Computed values

Task: estimate the rev-vdW-DF2 result for CH3OH* → CH3* + OH* on PF3-precovered Mo(110) (3.6 PF3/nm²) (surface cell area 1.12 nm²).
Answer: C-O separation at the saddle point for the dissociating bond 2.13 Å, absolute value of the transition-state imaginary frequency, frozen slab 417 cm⁻¹, net Bader charge of the adsorbate at the transition state -0.33 e and ΔE_ZPE‡ for the forward reaction -0.17 eV

Task: estimate the rev-vdW-DF2 result for the reaction CH3OH* → CH3* + OH* on Ir(211) precovered with 1.6 hfac per nm² (1.82 nm² cell, hfac: hexafluoroacetylacetonate).
Answer: C-O separation at the saddle point for the dissociating bond 2.00 Å, absolute value of the transition-state imaginary frequency, frozen slab 542 cm⁻¹, net Bader charge of the adsorbate at the transition state -0.01 e and ΔE_ZPE‡ for the forward reaction -0.14 eV

Q: What does rev-vdW-DF2 give for CH3OH* → CH3* + OH* on ruthenium(10-15) with a preadsorbed acac layer of 1.8 acac per nm² (1.69 nm² cell, acac: acetylacetonate) (remark: the barrier may be too high, as the path starts above the reactants' lowest state)?
A: The C-O separation at the saddle point for the dissociating bond is 1.94 Å, the absolute value of the transition-state imaginary frequency, frozen slab is 576 cm⁻¹, the net Bader charge of the adsorbate at the transition state is -0.18 e and the ΔE_ZPE‡ for the forward reaction is -0.13 eV.

Q: What does rev-vdW-DF2 give for the elementary step acac* → CH3CCHC(CH3)O* + O* on RuAl(110) terminated by both Al and Ru (acac: acetylacetonate)?
A: The C-O separation at the saddle point for the dissociating bond is 1.94 Å, the absolute value of the transition-state imaginary frequency, frozen slab is 327 cm⁻¹, the net Bader charge of the adsorbate at the transition state is -2.15 e and the ΔE_ZPE‡ for the forward reaction is -0.07 eV.